DFT results

Within r2SCAN+rVV10, the band of the bend of SiH bonded to two N and O (mixed with the torsion of OH bonded to Si; the lower in wavenumber of 2 such; one mode per cell) at the reacting site after the step Hf-O-H* + SiH(NMe2)3 → Hf-O-SiH(NMe2)2* + HNMe2 (earlier: HfCl4 binds at O-H and loses Cl as HCl, then H2O replaces the grafted group's Cl with OH, releasing HCl (three times)) on α-cristobalite SiO2(101) with 4.9 single silanols per nm² (1.6 nm² cell) (remark: such values missed their lab check in r2SCAN+rVV10; the product may have lower forms) is found to have a harmonic frequency ω of 799 cm⁻¹.